Simulation summary

At the RPBE//r²SCAN+rVV10 level, the reaction Zn(C2H5)2* → Zn vacancy + Zn(C2H5)2(g) at a top Zn atom (originally bonded to 5 F) on ZnF2(110) facet (1.65 nm² cell) (remark: not checked against measurements; a state may be metastable) shows an etch product desorption energy of -0.64 eV.
According to ωB97M-V//r²SCAN+rVV10, the reaction Hf(hfac)3* + F* → Hf vacancy + HfF(hfac)3(g) at a top Hf atom (originally bonded to already come out onto the surface, 6.3 Å from its site, and has 6 F) on fluorinated monoclinic HfO2(-111), with 18.3 F per nm² (in a rebuilt form of the surface, 1.31 nm² cell) (remark: not checked against measurements; crowded by its periodic images; the surface has many rebuilt forms, and lower ones may exist; the surface is metastable, as it has a lower form) has an etch product desorption energy of 3.52 eV.
According to r²SCAN+rVV10, the reaction ZnCl2(CO)* + 2 H* (on O) → Zn vacancy holding 2 H + ZnCl2(CO)(g) at a top Zn atom (originally bonded to 3 O) on bare wurtzite ZnO(10-10) (1.34 nm² cell) (remark: not checked against measurements; a state may be metastable) has an etch product desorption energy of 3.17 eV.
At the RPBE//r²SCAN+rVV10 level, the reaction Ga* + 3 F* → Ga vacancy + GaF3(g) at a top Ga atom (originally bonded to 5 F) on amorphous GaF3 model (1.39 nm² cell) (remark: not checked against measurements; one site of one small amorphous model) shows an etch product desorption energy of 1.69 eV.
According to rev-vdW-DF2//r²SCAN+rVV10, the reaction Zr(OCH3)* + 3 F* → Zr vacancy + ZrF3(OCH3)(g) at a top Zr atom (originally bonded to already come out onto the surface, 6.4 Å from its site, and has 6 F) on F-covered monoclinic ZrO2(-111), 18.0 F atoms/nm² (in a rebuilt form of the surface, 1.33 nm² cell) (remark: not checked against measurements; includes a rearrangement of the surface; the surface has many rebuilt forms, and lower ones may exist; the surface is metastable, as it has a lower form) has an etch product desorption energy of 1.89 eV.
At the r²SCAN+rVV10 level, the reaction Cu(OCH3)* + H* (on O) → Cu vacancy holding 1 H + Cu(OCH3)(g) at a top Cu atom (originally bonded to 1 O) on bare Cu2O(111) (1.24 nm² cell) (remark: not checked against measurements; its electronic state is in doubt) shows an etch product desorption energy of 3.69 eV.
At the rev-vdW-DF2//r²SCAN+rVV10 level, the reaction Sr(Me2amd)2* → Sr vacancy + Sr(Me2amd)2(g) (Me2amd = N,N'-dimethylacetamidinate) at a top Sr atom (originally bonded to 7 F) on SrF2(111) facet (1.29 nm² cell) (remark: not checked against measurements) shows an etch product desorption energy of 4.39 eV.
According to r²SCAN+rVV10, the reaction In(C2H5)* + 2 F* → In vacancy + InF2(C2H5)(g) at a top In atom (originally bonded to 6 F) on InF3(01-12) facet (1.17 nm² cell) (remark: not checked against measurements; a state may be metastable) has an etch product desorption energy of 4.00 eV.
At the rev-vdW-DF2//r²SCAN+rVV10 level, the reaction Al(acac)2* + F* → AlF(acac)2(g) at the added Al atom (originally bonded to 5 F) on α-AlF3(01-12) with a single AlF3 ad-unit (1.92 nm² cell) (remark: not checked against measurements; a state may be metastable) shows an etch product desorption energy of 3.20 eV.
According to RPBE//r²SCAN+rVV10, the reaction Co(acac)2* → Co vacancy + Co(acac)2(g) at a top Co atom (originally bonded to 5 Cl) on CoCl2(10-14) (1.49 nm² cell) (remark: not checked against measurements; another spin state is close in energy; its electronic state is in doubt) has an etch product desorption energy of -1.20 eV.
According to r²SCAN+rVV10, the reaction Mn(hfac)* + Cl* → Mn vacancy + MnCl(hfac)(g) at a top Mn atom (originally bonded to 5 Cl) on MnCl2(10-14) facet (1.58 nm² cell) (remark: not checked against measurements) has an etch product desorption energy of 2.36 eV.
At the r²SCAN+rVV10 level, the reaction Zr(hfac)4* → Zr vacancy + Zr(hfac)4(g) at a top Zr atom (originally bonded to 6 F) on (-111)-oriented β-ZrF4 surface (1.80 nm² cell) (remark: not checked against measurements; crowded by its periodic images) shows an etch product desorption energy of 1.21 eV.
According to HSE06-D3(BJ)//r²SCAN+rVV10, the reaction Hf(OCH3)* + 3 F* → Hf vacancy + HfF3(OCH3)(g) at a top Hf atom (originally bonded to 6 F) on amorphous HfF4 model (1.39 nm² cell) (remark: not checked against measurements; one site of one small amorphous model) has an etch product desorption energy of 3.07 eV.
At the HSE06-D3(BJ)//r²SCAN+rVV10 level, the reaction Hf(HCOO)4* → Hf vacancy + Hf(HCOO)4(g) at a top Hf atom (originally bonded to 5 F and 1 O) on amorphous HfO2 with 6.7 F/nm² (1.19 nm² cell) (remark: not checked against measurements; a state may be metastable; one patch of a glass that a learned potential made; the surface is metastable, as it has a lower form) shows an etch product desorption energy of 5.30 eV.
According to ωB97M-V//r²SCAN+rVV10, the reaction Ga(OH)3* → Ga vacancy + Ga(OH)3(g) at a top Ga atom (originally bonded to 3 F and 2 O) on fluorine-passivated β-Ga2O3(010) with 11.6 fluorine atoms per nm² (1.37 nm² cell) (remark: not checked against measurements; a state may be metastable; the surface is metastable, as it has a lower form) has an etch product desorption energy of 5.59 eV.
At the HSE06-D3(BJ)//r²SCAN+rVV10 level, the reaction Zr(NMe2)2* + 2 F* → Zr vacancy + ZrF2(NMe2)2(g) at a top Zr atom (originally bonded to 6 F) on β-ZrF4(100) (1.54 nm² cell) (remark: not checked against measurements; a state may be metastable) shows an etch product desorption energy of 3.64 eV.
At the rev-vdW-DF2//r²SCAN+rVV10 level, the reaction In(CH3COO)3* + 3 H* (on O) → In vacancy holding 3 H + In(CH3COO)3(g) at a top In atom (originally bonded to 5 O) on bare bixbyite In2O3(111) surface (1.78 nm² cell) (remark: not checked against measurements; a state may be metastable) shows an etch product desorption energy of 3.12 eV.
At the HSE06-D3(BJ)//r²SCAN+rVV10 level, the reaction La(py)* + 3 Cl* → La vacancy + LaCl3(py)(g) (py = pyridine) at a top La atom (originally bonded to 8 Cl) on LaCl3(10-10) facet (1.96 nm² cell) (remark: not checked against measurements) shows an etch product desorption energy of 5.02 eV.
According to rev-vdW-DF2//r²SCAN+rVV10, the reaction Mg(OCH3)2* + 2 H* (on O) → Mg vacancy holding 2 H + Mg(OCH3)2(g) at a top Mg atom (originally bonded to 5 O) on bare MgO(100) (1.41 nm² cell) (remark: not checked against measurements; a state may be metastable) has an etch product desorption energy of 3.52 eV.
According to HSE06-D3(BJ)//r²SCAN+rVV10, the reaction Al(hfac)3* → Al vacancy + Al(hfac)3(g) at a top Al atom (originally bonded to 3 F and 3 O) on fluorinated α-Al2O3(0001), θ(F) = 10.2 nm⁻² (in a rebuilt form of the surface, 1.37 nm² cell) (remark: not checked against measurements; a state may be metastable; crowded by its periodic images; the starting site has a lower form; the surface has many rebuilt forms, and lower ones may exist) has an etch product desorption energy of 3.26 eV.
At the RPBE//r²SCAN+rVV10 level, the reaction Ni(OH)* + Cl* → Ni vacancy + NiCl(OH)(g) at a top Ni atom (originally bonded to 5 Cl) on NiCl2(10-14) facet (1.44 nm² cell) (remark: not checked against measurements) shows an etch product desorption energy of 1.76 eV.
According to rev-vdW-DF2//r²SCAN+rVV10, the reaction Rh(hfac)* → Rh(hfac)(g) at the added Rh atom (originally bonded to 3 Rh) on Rh(111) with an adatom (1.55 nm² cell) (remark: not checked against measurements; a structure isn't fully relaxed; another spin state is close in energy; its electronic state is in doubt; r2SCAN+rVV10's magnetism here may be an artefact) has an etch product desorption energy of 3.71 eV.
According to r²SCAN+rVV10, the reaction Sn(acac)4* → Sn vacancy + Sn(acac)4(g) at a top Sn atom (originally bonded to 6 F) on SnF4(001) facet (1.65 nm² cell) (remark: not checked against measurements; a state is an ion pair, not a neutral adsorbed molecule; a state may be metastable; crowded by its periodic images) has an etch product desorption energy of 4.37 eV.
According to HSE06-D3(BJ)//r²SCAN+rVV10, the reaction Al(HCOO)3* → Al vacancy + Al(HCOO)3(g) at a top Al atom (originally bonded to 4 F and 2 O) on amorphous AlOF model (in a rebuilt form of the surface, 1.39 nm² cell) (remark: not checked against measurements; a state may be metastable; one site of one small amorphous model) has an etch product desorption energy of 5.23 eV.